bare W(110) versus amorphous HfO2 with 6.7 OH per nm², initial uptake of tetrakis(dimethylamido)hafnium after the inhibitor bis(dimethylamino)dimethylsilane (100 Pa; a layer with a one-molecule gap in each cell wherever it stays), precursor at 10 Pa by transition-state theory on rev-vdW-DF2//r2SCAN+rVV10 (no better than guessing on published processes) (remark: this method missed its lab check on sticking probabilities; first steps on ideal surfaces, not a film's selectivity; one patch of a glass that a learned potential made; this approach missed its lab check on selectivity; uptake on HfO2 may be too high; uptake on W(110) may be too high) => log10 of the uptake rate ratio of W(110) to HfO2 at 150 °C 0.0, log10 of the uptake rate ratio of W(110) to HfO2 at 250 °C 0.0, log10 of the uptake rate ratio of W(110) to HfO2 at 350 °C 0.3